First-principles data

Pd2SnBi (Pmmn), (001) surface | r2SCAN+rVV10 | surface formation energy: 0.9 J m-2
(31-2) monoclinic RuTi₅ surface (C2/m) | r²SCAN | work function Φ: 4.4 eV
tetragonal Ag₂BeGeTe₄ (I-4) | r2SCAN+rVV10 | r2SCAN-BTE phonon thermal conductivity at 300 K, maximised over all directions: 1.71 W/(m·K)
NaCl-type thorium monoselenide | r²SCAN | E_f: -1.7 eV atom⁻¹